{"compound": "amorphous SiO2 with 4.1 OH/nm²", "system": "band of the antisymmetric Si-O stretch of OH bonded to Si (mixed with the bend of OH bonded to Si; one mode per cell) at the reacting site after the step O-H* + SiMe3Cl → O-SiMe3* + HCl, lateral cell size 1.5 nm²", "method": "PBEsol", "remark": "not checked against measurements; one small patch, and a learned potential made the glass; the product may have lower forms; rough, from few k-points", "IR intensity per cell summed over both in-plane directions [km/mol]": 180}
{"compound": "otherwise H-terminated Si(001)-2×1", "system": "band of the antisymmetric deformation of SiH3 bonded to C (2 modes per cell) at the reacting site after the step Si2H6(g) → SiH3* + SiH3* (at the two atoms of one dimer (bare Si and bare C)), lateral cell size 2.4 nm²", "method": "PBEsol", "remark": "not checked against measurements; the product may have lower forms; rough, from few k-points", "IR intensity per cell summed over both in-plane directions [km/mol]": 120}